The reaction NH2* + BuSH → SBu* + NH3 (BuSH = butanethiol) on a-Si2N2O (NH2: 1.7 nm⁻², OH: 3.4 nm⁻², NH: 3.4 nm⁻²) (1.18 nm² surface unit cell) was studied in r2SCAN+rVV10 (remark: not checked against measurements; its edge-sharing tetrahedra may be unusually reactive; one patch of a glass that a learned potential made; the gaseous product is hardly bound there; the slab has a lower form), where its adsorbed-product state energy with respect to the isolated reactants equals -0.31 eV.

the gas-phase dissociation ZnH(NEtMe)⁻ → Zn(NEtMe)⁻ + H was studied in ωB97M-V//ωB97X-D3(BJ) (remark: not checked against measurements; the ion is at best metastable), where its fragmentation energy at 0 K equals 1.84 eV.

Within HSE06+rVV10 on r2SCAN+rVV10 geometries, one W atom on free-standing monolayer 1H-WS2 with one W vacancy (remark: the same calculation in r2SCAN+rVV10 missed its lab check) is found to have a −ΔE_ads at the most stable site, relative to the free atom of 16.03 eV and an energy change from an adatom on the pristine sheet to the most stable site of -14.68 eV.

A copper dopant on a gallium site in hexagonal GaN (charge 0, spin 1, about Cs symmetry, nucleus: Ga with 4 N at 1.94 to 1.96 Å, 3.23 Å from the atom with the most spin) was studied in HSE06, where its spin density integrated over the atom's Voronoi cell equals 0.001 electrons, its PAW-sphere s spin population of the atom equals -0.002 electrons and its atomic d spin population ρd (PAW sphere) equals 0.004 electrons.

Within rev-vdW-DF2, BH3/Rh(211) (remark: this method missed its lab check) is found to have an E_ads (negative if bound) of -2.74 eV.

the gas-phase dissociative electron attachment e⁻ + HNEtMe → CH2NHMe + CH3⁻ (parent molecule: ethylmethylamine) was studied in r2SCAN-D4//ωB97X-D3(BJ) (remark: not checked against measurements), where its thermodynamic threshold (T = 0 K) equals 3.23 eV.

A defect pair of the aluminum vacancy and an yttrium dopant on an aluminum site in wurtzite AlN [P6_3mc, no. 186] (overall spin moment 2 μB when the defect charge is -1, 1 μB when it is -2, metastable arrangement when it is -2) was studied in DD-r2SCAN (remark: such values missed their lab check), where its photon energy of vertical emission on electron capture at charge -1, if radiative equals 2.80 eV, its vertical photoionization energy for electron emission from charge state -2 equals 4.48 eV, its photon energy of vertical emission on hole capture at charge -2, if radiative equals 2.17 eV and its optical ionization energy (vertical) for hole detrapping from charge -1 equals 3.84 eV.

H2O adsorbed on a full inhibitor layer of hexafluoroacetylacetone (enol) (bound by Hhfac → C5HO2F6* + ½ H2; 2.0 per nm²) on bare W(110) (1.48 nm² cell) was studied in r2SCAN+rVV10, where its change in surface dipole moment per simulation cell upon adsorption (positive when its positive end faces outward) equals 0.23 e Å, its work function change upon adsorption equals -0.29 eV, its zero-point correction to the adsorption energy, ΔE_ZPE equals 0.10 eV and its harmonic ΔS of adsorption at 250 °C and 1 bar equals -147 J/(mol K).

An Al atom (bonded to 3 O at 1.76 to 2.05 Å and 2 W at 2.62 to 3.13 Å; 2.3 Å into the amorphous Al2O3 from the electrode's outer plane) in a stack of pair of W(110) electrodes separated by amorphous Al2O3 was studied in PBEsol ΔSCF on r2SCAN geometries (remark: atoms' shifts narrowly missed their lab check; one small model of the interface; the stack has a lower, rebuilt form; the shift's zero is unsure by a few tenths of an eV; the frozen core made Al's shifts 12% off in test molecules), where its ΔEB(Al 2p) relative to the a-Al2O3 average taken 3–5.5 Å from the metal electrode equals -1.42 eV, its initial-state component of the Al 2p BE shift (vs. mean BE 3–5.5 Å from the metal in a-Al2O3) equals -0.60 eV and its ΔBE(Al 2p) from final-state screening (vs. a-Al2O3 average at 3–5.5 Å from the metal) equals -0.82 eV.

Within ωB97X-D3(BJ), the transition state of the gas-phase oxidative addition NbCp(CO)3 + NH3 → NbH(NH2)Cp(CO)3 (singlet PES) is found to have a r_N–H (breaking bond) of 1.62 angstrom, an order of the breaking nitrogen-hydrogen bond from Mayer analysis of 0.27, a length of the developing niobium–nitrogen bond of 2.21 angstrom, a Nb–N Mayer bond order (forming bond) of 0.72, a length of the developing niobium–hydrogen bond of 1.81 angstrom and a Nb–H Mayer bond order (forming bond) of 0.53.

SrAg5 [P6/mmm] (averaged over orientations, single crystal with fully diffuse surfaces) was studied in r2SCAN + a Boltzmann size-effect model (remark: not checked against measurements; its bulk resistivity comes from a calculation that missed its lab check), where its electrical resistivity at T = 295 K for a square cross-section interconnect line with 5 nm width equals 34.4 μΩ-cm, its electrical resistivity at T = 295 K for a square cross-section interconnect line with 10 nm width equals 21.3 μΩ-cm, its electrical resistivity at T = 295 K for a square cross-section interconnect line with 20 nm width equals 14.6 μΩ-cm and its electrical resistivity at T = 295 K for a square cross-section interconnect line with 50 nm width equals 10.6 μΩ-cm.

a regular Si-Si bond near the SiO2/Si0.5Ge0.5(001) interface with Si0.5Ge0.5 strained to Si (1.6 Å into the Si0.5Ge0.5 from interface 1, total charge 0, reaction: among the atoms of Si-Si + H2O, a step that breaks Si-Si and O-H and forms Si-O, Si-H and Si-O) was studied in r2SCAN (remark: one path at one site in one model; a more direct path may be much lower; only H's modes are counted; not checked against measurements), where its zero-point energy correction to the forward activation energy, with hydrogen equals -0.168 eV, its ZPE(TS) − ZPE(initial state), D isotope equals -0.119 eV, its zero-point contribution to the barrier of the back reaction with hydrogen equals -0.062 eV, its zero-point contribution to the barrier of the back reaction with deuterium equals -0.044 eV, its zero-point energy of the products minus that of the reactants, with hydrogen equals -0.106 eV and its zero-point energy correction to the reaction energy, with deuterium equals -0.075 eV.

The reaction B-O + H2O → B-OH + H-O of one molecule with one B-O bond in borophosphosilicate glass (BPSG) with 3 B and 2 P atoms per 14 Si atoms (Si28B6P4O75 cell) (at one 1.37 Å bond of the attacked BO3 unit, selected for low transition-state energy, the leaving O bridging 1 B and 1 Si at an angle of 123°) was studied in r2SCAN on r2SCAN+rVV10 geometries (remark: the same calculation in r2SCAN+rVV10 missed its lab check on reaction energies; the glass is a bond-switching model; other bonds change too), where its net reaction energy E_rxn (reference: molecule in vacuum and empty glass matrix, negative values favorable) equals -0.21 eV.

a single Ir adatom on Ir(111) with Ru in a quarter of its top layer was studied in PBEsol (remark: the same calculation in r2SCAN+rVV10 missed its lab check on metal adatoms; the added element's arrangement is assumed), where its adsorption energy relative to the free atom (negative = bound) equals -6.261 eV.

the Ti vacancy on the Si/Ti-terminated (010) surface of FeB-type TiSi (unreconstructed) was studied in r2SCAN + transition-state theory with r2SCAN vibrations (remark: this method missed its lab check on pure metals' adatoms; may include the magnetism of the slab's underside; uses lower magnetic states in which it wasn't relaxed; this ideal face wouldn't be stable in equilibrium), where its log₁₀(D⊥ / cm² s⁻¹) of the defect at 300 °C, perpendicular to [001] equals -15.2, its log10 surface mass diffusivity δD [cm³/s], stoichiometric crystal, across [001], 100 °C equals -37.1, its log10 surface mass diffusivity δD [cm³/s], stoichiometric crystal, across [001], 300 °C equals -27.1 and its log10 surface mass diffusivity δD [cm³/s], stoichiometric crystal, across [001], 400 °C equals -24.4.

an excess Al atom in non-crystalline Ti42Si8N50 (relaxed from the largest voids, site-averaged) was studied in r2SCAN (remark: this method missed its lab check; a learned potential made the glass; single hops understate the barrier to diffusion), where its lowest hopping barrier (single jump) equals 1.46 eV and its solution energy at the easiest hop's saddle against bulk Al equals 1.11 eV.

A Zn atom (bonded to 4 O; 2.86 Å from the defect) at interstitial H (charge -1; as a hydroxyl; nearest metals In at 2.6 Å, Zn at 2.7 Å, In at 2.8 Å, Zn at 2.8 Å and Zn at 2.9 Å) in amorphous In-Zn oxide (In:Zn = 1:2) was studied in HSE06 on r2SCAN geometries (remark: such values missed their lab check; a learned potential made the glass; metals trap two of the electrons, and in HSE06 such forms are almost never as stable as charge +1; includes a lasting rearrangement of the glass; the sign means little, as η is near 1), where its C_Q (e²qQ/h) of ⁶⁷Zn equals -22.6 MHz.

Sc-doped m-Hf0.5Zr0.5O2 (P21/c), 6.25 cat% Sc, with 1.56% compensating O vacancies (unstressed, disorder represented by a single Hf15Zr15Sc2O63 quasirandom cell) was studied in LDA, where its mean static k value at fixed strain equals 18.1, its lowest eigenvalue of the clamped static dielectric tensor equals 15.2, its intermediate principal static κ at fixed strain equals 18.8 and its largest eigenvalue of the static dielectric tensor at fixed strain equals 20.4.

The O atom (of those within 4 Å) whose 1s level changes most at interstitial H (charge -1) in amorphous InGaZnO_x (In/Ga/Zn molar ratio 1/3/6) was studied in r2SCAN (remark: such values missed their lab check; a learned potential made the glass; some sites include a lasting rearrangement of the glass; most sites probably have a lower form), where its mean magnitude of the ¹⁷O quadrupolar coupling constant C_Q over the 3 sites coordinated by 1 Ga and 3 Zn equals 2.68 MHz.

Hydrogen at an interstitial site in 4H-SiC [P6_3mc, no. 186] (4H, q = +1, n_def = 1×10²⁰ cm⁻³, without phonon-carrier scattering, isotropic average) was studied in r2SCAN + T-matrix and Boltzmann transport (remark: this method missed its lab check on dopants that give free carriers; the defect's scattering is probably a little low; rough, as an atom is too loosely held to be harmonic), where its κL at 200 K equals 412 W m-1 K-1, its κL at 400 K equals 169 W m-1 K-1 and its κL at 600 K equals 110 W m-1 K-1.

Within r2SCAN with spin–orbit coupling, ZrBe5 [P6/mmm] (r2SCAN structure) is found to have a (ρ₀λ)_a, constant mean free path of 19.2 ×10⁻¹⁶ Ω m², a ρ₀λ product along c (constant mean free path approximation) of 20.4 ×10⁻¹⁶ Ω m² and a constant-mean-free-path ρλ (harmonic mean over the three principal axes) of 19.6 ×10⁻¹⁶ Ω m².

An O atom (bonded to 2 In and 1 Ga; 2.94 Å from the defect) at an O vacancy (charge 0; the missing O was bonded to 1 In and 3 Zn; nearest metals Zn at 1.6 Å, Zn at 1.8 Å, In at 1.9 Å, Zn at 2.5 Å and Ga at 3.3 Å) in amorphous-phase InGaZnO4 was studied in r2SCAN (remark: not checked against measurements; a learned potential made the glass; with the core hole its sign may differ), where its initial-state ΔBE(O 1s) vs. the O mean in the defect-free film equals -0.52 eV and its O 1s binding energy shift in the initial-state approximation, relative to the same atom without the defect equals 0.04 eV.

a regular Si atom (as a self-trapping site) near the interface of monoclinic HfO2(001) on amorphous SiO2 (d = 0.6 Å from interface 1 into a-SiO2, local coordination 4 × O) was studied in HSE06 (remark: one site in one model; includes a wider rearrangement of the stack; the carrier is trapped on other atoms nearby; this method missed its lab check), where its disproportionation energy U_eff for 2 D^q → D^(q+1) + D^(q−1), q = -1 equals -0.92 eV.

Within scalar-relativistic MP2, an isolated neutral Mn–Tl atom pair (head-on approach along the lowest potential curve found, at the stated c.m. energy) (remark: not checked against measurements; lacks spin-orbit coupling, which matters here) is found to have a classical turning point at 1 eV of 2.301 angstrom, a classical turning point at 3 eV of 2.055 angstrom, a classical turning point at 10 eV of 1.745 angstrom, a classical turning point at 30 eV of 1.462 angstrom and a classical turning point at 100 eV of 1.149 angstrom.

Within LAK on r2SCAN geometries, a Zn atom (bonded to 4 O at 1.92 to 2.06 Å) in amorphous InGaZnO_x (In/Ga/Zn molar ratio 4/2/3) (quenched structure 5, no defects) (remark: such values missed their lab check; a learned potential made the glass) is found to have a C_Q (e²qQ/h) of ⁶⁷Zn of 21.2 MHz.

Within DD-PBE0 on r2SCAN+rVV10 geometries, a superlattice of alternating (111) layers of perovskite SrTiO3 and CaTiO3 (1 and 1 cation planes in turn, stress-free, space group Pmn21) (remark: not checked against measurements) is found to have a calculated band gap of 3.72 eV.

Within transition-state theory on rev-vdW-DF2//r2SCAN+rVV10, MoO2Cl2 adsorbed on a full inhibitor layer of (dimethylamino)trimethylsilane (bound by SiMe3(NMe2) + H* → SiC3H9* + C2H7N; 2.5 per nm²), less one molecule per cell, on amorphous HfO2 with 6.7 OH/nm² (1.19 nm² surface unit cell) (remark: not checked against measurements; one patch of a glass that a learned potential made; with estimated vibrations) is found to have an Arrhenius parameter Ea of molecular desorption at 400 °C of 1.19 eV, a base-10 logarithm of the rate constant for desorption of the intact molecule in s⁻¹ at 250 °C of 7.2, a base-10 logarithm of the rate constant for desorption of the intact molecule in s⁻¹ at 400 °C of 9.8 and a base-10 logarithm of the rate constant for desorption of the intact molecule in s⁻¹ at 550 °C of 11.4.

Within rev-vdW-DF2, solid Ga(MeCN)Cl3 (molecular crystal, space group P21/c) (remark: this method missed its lab check on differences between like compounds; probably too high, as the crystal has no thermal expansion or disorder) is found to have a molar entropy of sublimation at T = 298 K and p = 1 bar of 192 J/(mol K).

Within HSE06, a defect pair of fluorine at an interstitial site and a fluorine dopant on an oxygen site in α-quartz SiO2 (charge -1, spin 1/2, about C1 symmetry, nucleus: O with 2 Si at 1.60 to 1.63 Å, 1.63 Å from the atom with the most spin) (remark: this charge is never the stable one) is found to have a PAW-sphere p spin population of the atom of 0.018 electrons.

the O-loss channel forming Ti(OH)⁻ in DEA to gaseous TiO(OH) was studied in B2GP-PLYP-D3(BJ)//ωB97X-D3(BJ) (remark: not checked against measurements), where its thermodynamic threshold (T = 0 K) equals 6.32 eV.

Mn-doped m-HfO2 (P21/c), 6.25 cat% Mn, with 3.12% compensating O vacancies (unstressed, disorder represented by a single Hf30Mn2O62 quasirandom cell) was studied in LDA (remark: not checked against measurements), where its total energy relative to the ferroelectric orthorhombic phase (Pca21) equals -45.6 meV per formula unit.

A surface N atom (bonded to 4 Ta, and to Si of the adsorbate; 0.3 Å above the adsorbate-free surface's top heavy atom) beside reacted SiCl4 (split into Si (on N) and 4 × Cl (on Ta)) on distorted, bare (100) slab of cubic TaN (θ = 0.65 nm⁻²) was studied in PBEsol ΔSCF on r2SCAN+rVV10 geometries (remark: its lab check passed, but had no case like this; the thin slab distorts; the surface is metastable, as it has a lower form; the slab is probably too thin, so it may be 0.4 eV off; other products may be lower), where its N 1s core-level binding energy (CLBE, Fermi-level reference, aligned to one measured peak) equals 397.93 eV and its N 1s binding energy shift relative to the substrate peak equals -0.70 eV.